Calculated properties

Crystal  Symmetry  Functional  Result  expt.
L10 PdNi  -  EAM (force field)  elastic tensor component C44 79.22 GPa; Voigt-Reuss-Hill Poisson ratio ν_VRH 0.356; polycrystalline P-wave velocity 4.601 km s⁻¹; polycrystalline transverse sound velocity 2.176 km s⁻¹; elastic-constant Debye temperature TD 309.0 K  -
Ga4C  R-3m  SevenNet-l3i5 (machine-learned potential)  elastic tensor component C44 13.53 GPa  -
Hf1 Rh1 Si1  No. 189  MACE-MPA-0 (machine-learned potential)  elastic tensor component C44 114.1 GPa; max. Γ phonon freq. (computed cell) 334.7 cm⁻¹; Voigt-Reuss-Hill Poisson ratio ν_VRH 0.303; polycrystalline P-wave velocity 5.333 km s⁻¹; polycrystalline transverse sound velocity 2.833 km s⁻¹; elastic-constant Debye temperature TD 374.8 K  -
ordered Cd0.2Zn0.8Se0.6Te0.4  No. 160  PET-OMAD-S+D3(BJ) (machine-learned potential)  elastic tensor component C44 17.76 GPa  -
Al1 C2 Ti1  No. 166  PET-OMAD-S (machine-learned potential)  elastic tensor component C44 89.44 GPa; Voigt-Reuss-Hill Poisson ratio ν_VRH 0.318; polycrystalline P-wave velocity 9.698 km s⁻¹; polycrystalline transverse sound velocity 5.006 km s⁻¹; elastic-constant Debye temperature TD 780.5 K  -
ferroelectric lithium niobate  No. 161  MACE-MPA-0+D3(BJ) (machine-learned potential)  elastic tensor component C44 42.74 GPa; Voigt-Reuss-Hill Poisson ratio ν_VRH 0.285; polycrystalline P-wave velocity 6.157 km s⁻¹; polycrystalline transverse sound velocity 3.375 km s⁻¹; elastic-constant Debye temperature TD 506.7 K  C44 60.2 GPa, Poisson's ratio 0.258 (trigonal, single crystal, 293 K, Hill average of single-crystal constants, adiabatic, resonance), longitudinal speed of sound 6570 m/s, transverse speed of sound 3.57 km/s, Debye temperature 571 K (from elastic constants, niobium-rich crystal)
thorite (thorium silicate)  -  r2SCAN  elastic tensor component C44 63.92 GPa; Voigt-Reuss-Hill Poisson ratio ν_VRH 0.347; polycrystalline P-wave velocity 6.226 km s⁻¹; polycrystalline transverse sound velocity 3.014 km s⁻¹; elastic-constant Debye temperature TD 423.7 K  -
InGaAlAs3  P3m1  PET-OMat-S (machine-learned potential)  elastic tensor component C44 28.75 GPa; Voigt-Reuss-Hill Poisson ratio ν_VRH 0.261; Vickers hardness (empirical model) 4.878 GPa; polycrystalline P-wave velocity 4.601 km s⁻¹; polycrystalline transverse sound velocity 2.617 km s⁻¹; elastic-constant Debye temperature TD 293.9 K  -